{"formula": "surface reaction Co(CH2CHCH2)(ads) + H(ads) → Co(ads) + CH3CHCH2(ads) on Co/Si-terminated CoSi(100)", "xc": "rev-vdW-DF2", "remark": "this method puts whole depositions too far uphill", "reaction energy (each species adsorbed separately) [eV]": 0.48}
{"formula": "AlN(0001) with 0.75 ML NH2 + 0.25 ML NH3 on the surface Al atoms", "case": "reaction N-H* + Si(nPr)(OMe)3 → N-Si(nPr)(OMe)2* + MeOH (Si(nPr)(OMe)3 = trimethoxy(propyl)silane), simulation cell cross-section 1.00 nm²", "xc": "ωB97M-V//r2SCAN+rVV10", "remark": "not checked against measurements; the polar slab has an unscreened field", "reaction energy (from the separated reactants to the adsorbed products) [eV]": 0.16, "reaction energy (from the separated reactants to the separated products) [eV]": 0.61, "reaction energy (from the separated reactants to the separated products, with the surface annealed) [eV]": 0.38, "desorption energy of the gaseous product [eV]": 0.45}
{"formula": "SiCl2CH2CHCH2* ⟶ SiClCH2CHCH2* + Cl* at the Si-terminated (011) facet of IrSi (lattice constants b < a < c)", "xc": "r2SCAN+rVV10//rev-vdW-DF2", "remark": "not checked against measurements", "reaction energy (each species adsorbed separately) [eV]": -0.73}
{"formula": "elementary step MoO2I* → MoOI* + O* on O-covered Mo(110) with 6.2 preadsorbed O atoms per nm²", "case": "cell cross-section 1.12 nm^2", "xc": "optB88-vdW//rev-vdW-DF2", "remark": "this method puts whole depositions too far uphill; the layer rearranges into a higher form than its reference, and a lower one may exist", "reaction energy (each species adsorbed separately) [eV]": -0.65}
{"formula": "bare Ru(0001) slab", "case": "reaction MoF6 → MoF5* + F*, simulation cell cross-section 1.01 nm²", "xc": "optB88-vdW//r2SCAN+rVV10", "remark": "not checked against measurements", "reaction energy (from the separated reactants to the adsorbed products, with the surface annealed) [eV]": -2.15}
{"formula": "reaction Ru(chd)(CO)3* → Ru(cyclo[CH2CHCHCHCHCH])(CO)3* + H* on Ru/Si-terminated CsCl-type RuSi(110)", "case": "chd: 1,3-cyclohexadiene", "xc": "RPBE//rev-vdW-DF2", "remark": "this method puts whole depositions too far uphill", "reaction energy (each species adsorbed separately) [eV]": 0.41}
{"formula": "Si(111), with one H on each top Si atom", "case": "etch step (*Si)GeCl3 → *SiCl + GeCl2(g) (GeCl2 leaving), 1.15 nm² cell", "xc": "HSE06-D3(BJ)//r2SCAN+rVV10 with a ωB97M-V cluster correction", "remark": "r2SCAN+rVV10 missed its lab check on desorption", "reaction energy (to the separated products) [eV]": 0.70, "desorption energy of the gaseous product [eV]": 0.42}
{"formula": "a-SiO2 (normal density, bond-switching model)", "case": "reaction Si-O + H2O → Si-OH + H-O of one molecule with one Si-O bond, one site chosen for a low-lying TS, d(Si–O) = 1.62 Å, ∠Si–O–Si = 122°, 4 O on the attacked Si, 2 Si on the leaving O", "xc": "r2SCAN on r2SCAN+rVV10 geometries", "remark": "the same calculation in r2SCAN+rVV10 missed its lab check on reaction energies; the glass is a bond-switching model; the attacked bond doesn't fully break", "reaction energy (from the free gas and the empty glass, negative if favourable) [eV]": 0.14}
{"formula": "RuCl(CO)* → RuCl* + CO* on C-precovered, Al-terminated RuAl(100) (5.6 C/nm²)", "case": "cell cross-section 1.07 nm^2", "xc": "optB88-vdW//rev-vdW-DF2", "remark": "this method puts whole depositions too far uphill; the surface itself rearranges; the layer rearranges into a higher form than its reference, and a lower one may exist", "reaction energy (each species adsorbed separately) [eV]": 0.28}
{"formula": "β-phase Si3N4(0001) at coverages of 6.0 NH2 nm⁻² and 6.0 NH nm⁻²", "case": "reaction N-SiH3* + N → N-SiH2* + NH (hydrogen abstraction by a radical; following N-H* + SiH3(NiPr2) → N-SiH3* + HNiPr2; the grafted Si is bonded to one NH of the surface), slab area 1.50 nm² per cell", "xc": "r2SCAN+rVV10", "remark": "not checked against measurements", "reaction energy (from the separated reactants to the separated products) [eV]": 0.27, "reaction energy (from the separated reactants to the adsorbed products, before desorption) [eV]": 0.02, "desorption energy of the gaseous product [eV]": 0.25}
{"formula": "reaction CH* → C* + H* on Ni/Si-terminated NiSi(111) precovered with 7.8 Si per nm²", "case": "cell cross-section 1.16 nm^2", "xc": "rev-vdW-DF2", "remark": "not checked against measurements; the surface itself rearranges", "reaction energy (each species adsorbed separately) [eV]": 0.52}
{"formula": "bixbyite-structure In2O3(111) surface hydroxylated with 3.4 bridge-bonded OH per nm²", "case": "reaction OH* + MeSO3H → O3SMe* + H2O (surface group's replacement), periodic surface cell, 1.78 nm²", "xc": "r2SCAN+rVV10", "remark": "not checked against measurements; the product isn't quite the equation's", "reaction energy (from the separated reactants to the separated products) [eV]": -1.54, "reaction energy (from the separated reactants to the adsorbed products, before desorption) [eV]": -2.59, "desorption energy of the gaseous product [eV]": 1.05}
{"formula": "the reaction HCO* → CO* + H* on Si-terminated NiSi2(111)", "xc": "RPBE//rev-vdW-DF2", "remark": "not checked against measurements", "reaction energy (each species adsorbed separately) [eV]": 0.24}
{"formula": "CH2OH(ads) → HCHO(ads) + H(ads) on the Cu(111) surface", "xc": "optB88-vdW//rev-vdW-DF2", "remark": "not checked against measurements", "reaction energy (each species adsorbed separately) [eV]": -0.03}
{"formula": "SiHF3(ads) → SiHF2(ads) + F(ads) on the Rh(111) surface", "xc": "rev-vdW-DF2", "remark": "not checked against measurements", "reaction energy (each species adsorbed separately) [eV]": 0.69}
{"formula": "otherwise H-covered 4H-SiC(0001)", "case": "reaction SiHCl3(g) → SiHCl2* + Cl* (dissociative adsorption) at two neighbouring top atoms (bare Si and bare Si), periodic surface cell, 0.98 nm²", "xc": "rev-vdW-DF2//r2SCAN+rVV10", "remark": "not checked against measurements; its electronic state is in doubt", "reaction energy (from the separated reactants to the product) [eV]": -2.92}
{"formula": "BF2(ads) → BF(ads) + F(ads) on the Ir(111) surface", "xc": "r2SCAN+rVV10//rev-vdW-DF2", "remark": "not checked against measurements", "reaction energy (each species adsorbed separately) [eV]": 0.63}
{"formula": "reaction Al(CH3CH(CH2)CH3)2(CH3)* → Al(CH3CH(CH2)CH3)2* + CH3* on Al-terminated Al3Ta(110)", "xc": "optB88-vdW//rev-vdW-DF2", "remark": "this method puts whole depositions too far uphill; a bond is so stretched that an adsorbate may be little more than its pieces", "reaction energy (each species adsorbed separately) [eV]": 0.16}
{"formula": "elementary step CHCHCH* → C2H2* + CH* on Si-terminated RhSi(011) in the MnP structure (b < a < c setting)", "xc": "r2SCAN+rVV10//rev-vdW-DF2", "remark": "not checked against measurements", "reaction energy (each species adsorbed separately) [eV]": 1.19}
{"formula": "reaction MoI4* + SiCl3* → MoI3* + SiCl3I* on Si-terminated hexagonal MoSi2(10-11)", "xc": "optB88-vdW//rev-vdW-DF2", "remark": "this method puts whole depositions too far uphill; the surface itself rearranges", "reaction energy (each species adsorbed separately) [eV]": 0.40}
{"formula": "W(110) with 3.5 Br per nm² on its terrace", "case": "etch step *WBr3 + *Br → WBr4(g) (the W is an adatom, and takes Br from the terrace), 1.13 nm² cell", "xc": "RPBE//r2SCAN+rVV10", "remark": "not checked against measurements; the initial surface has a lower form", "reaction energy (to the adsorbed product in its lowest form found) [eV]": 0.74}
{"formula": "loss of one H atom from adsorbed CH3NCH2 to the Hf/N-terminated HfN(100) surface, leaving CH3NCH* and H*", "xc": "optB88-vdW//rev-vdW-DF2", "remark": "not checked against measurements; the program warned about an electronic state", "reaction energy (each species adsorbed separately) [eV]": 0.09}
{"formula": "surface-hydroxylated (-111)-oriented monoclinic HfO2 carrying 2.3 terminally bound and 2.3 bridged OH per nm²", "case": "reaction MoO2Cl2 → MoO2Cl* + Cl*, simulation cell cross-section 1.31 nm²", "xc": "HSE06-D3(BJ)//r2SCAN+rVV10", "remark": "not checked against measurements; other bonds change too", "reaction energy (from the separated reactants to the adsorbed products) [eV]": -2.32}
{"formula": "surface reaction Ti(NH)I(ads) → Ti(HI)N(ads) on TiN(100) with N/Ti termination", "xc": "RPBE//rev-vdW-DF2", "remark": "this method puts whole depositions too far uphill", "reaction energy (each species adsorbed separately) [eV]": 2.61}
{"formula": "surface reaction CCCCC_ads → CCC_ads + C2_ads on CoSi2(111), Si termination", "xc": "r2SCAN+rVV10//rev-vdW-DF2", "remark": "not checked against measurements; the surface itself rearranges", "reaction energy (each species adsorbed separately) [eV]": 0.64}
{"formula": "amorphous WO3 with 4.1 × 10¹⁴ OH/cm² (model of W native oxide)", "case": "reaction [C4H9S]* + MoCl5 → Cl* + [C4H9S]MoCl4 at a full inhibitor layer of butanethiol (bound by BuSH + OH* → C4H9S* + H2O; 4.1 per nm²), less one molecule per cell,, simulation cell cross-section 1.46 nm²", "xc": "rev-vdW-DF2//r2SCAN+rVV10", "remark": "not checked against measurements; one patch of a glass that a learned potential made", "reaction energy (from the separated reactants to the separated products) [eV]": -0.24}
{"formula": "hydrogenated amorphous silicon carbide (a-SiC:H, 42 at.% H, Si40C44H60 cell)", "case": "reaction Si-H + H2 → Si-H + H2 of one molecule with one Si-H bond, attack at Si bearing 1 H and 3 C, leaving H attached to 1 Si, one 1.5 Å bond chosen as representative", "xc": "r2SCAN on r2SCAN+rVV10 geometries", "remark": "the same calculation in r2SCAN+rVV10 missed its lab check on reaction energies; the glass is a bond-switching model; an exchange, so it measures only a rearrangement of the glass", "reaction energy (from the free gas and the empty glass, with the by-product removed to the gas, negative if favourable) [eV]": 0.00}
{"formula": "hydrogenated amorphous silicon nitride (SiN:H) with 20% H (modelled as Si44N62H26)", "case": "reaction Si-N + HF → Si-F + H-N of one molecule with one Si-N bond, at one 1.78 Å bond picked for a low transition state, with the attacked Si bonded to 4 N, and the leaving N to 1 H and 2 Si at angles of 112° and 133° to the bond", "xc": "r2SCAN+rVV10", "remark": "this method missed its lab check on reaction energies; the glass is a bond-switching model; the attacked bond doesn't fully break", "reaction energy (from the free gas and the empty glass, negative if favourable) [eV]": -0.73}
{"formula": "a-SrTiO3", "case": "reaction Sr-O + H2O → Sr-OH + H-O of one molecule with one Sr-O bond, at one 2.41 Å bond picked for a low product, with the attacked Sr bonded to 7 O, and the leaving O to 1 Ti and 3 Sr at angles of 98°, 112° and 116° to the bond", "xc": "rev-vdW-DF2 on r2SCAN+rVV10 geometries", "remark": "the same calculation in r2SCAN+rVV10 missed its lab check on reaction energies; a learned potential made the glass; other bonds change too; the search is unsure in glasses with a metal; the attacked bond doesn't fully break", "reaction energy (from the free gas and the empty glass, negative if favourable) [eV]": -0.91}
{"formula": "clean GaAs(001)-c(4×4)β", "case": "reaction H2(g) → H* + H* (dissociative adsorption) at the two atoms of one dimer (bare As and bare As), the dimer is the middle one of its block, 1.28 nm² cell", "xc": "r2SCAN+rVV10", "remark": "not checked against measurements; other bonds change too", "reaction energy (from the separated reactants to the product) [eV]": 1.16}
{"formula": "a-MoO3 with 4.1 OH/nm² (Mo native oxide model)", "case": "reaction O-H* + MoO2Cl2 → O-MoO2Cl* + HCl at a full inhibitor layer of aniline (bound by aniline + OH* → C6H6N* + H2O; 2.7 per nm²), less one molecule per cell,, simulation cell cross-section 1.46 nm²", "xc": "HSE06-D3(BJ)//r2SCAN+rVV10", "remark": "not checked against measurements; one patch of a glass that a learned potential made", "reaction energy (from the separated reactants to the separated products) [eV]": -0.20}
{"formula": "amorphous Al2O3 with 7.2 OH/nm²", "case": "reaction [C2F3O2]* + Mo(CO)6 → [C2F3O2]Mo(CO)5* + CO at a full inhibitor layer of CF3COOH (bound by CF3COOH + OH* → C2O2F3* + H2O; 3.6 per nm²), simulation cell cross-section 1.11 nm²", "xc": "HSE06-D3(BJ)//r2SCAN+rVV10", "remark": "not checked against measurements; one patch of a glass that a learned potential made; the slab has a lower form", "reaction energy (from the separated reactants to the adsorbed products) [eV]": 0.71}